Calculated properties

Ga4AuAg2Sr in I4/mmm | DFT-r2SCAN | DOS within ~0.4 eV of E_F: 0.366 states/eV per atom
AlMn in Pm-3m, (110) surface, 10.3 Å thick film | DFT-PBEsol | DOS within ~0.2 eV of E_F: 0.936 states/eV per atom | spin polarization ratio near the Fermi energy: -54.63 % | largest single-site spin moment (m_max): 2.679 Bohr magnetons
GaIn3ScN5 in R3m | DFT-HSE06 | cell length a: 3.443 Å | unit-cell parameter c: 42.14 Å | mass per unit volume: 6.094 g/cc | mean nearest-neighbour distance: 2.071 Å | shortest interatomic distance: 1.927 Å
Bi2MnS4 in I4_1/amd | DFT-r2SCAN | largest single-site spin moment (m_max): 4.349 Bohr magnetons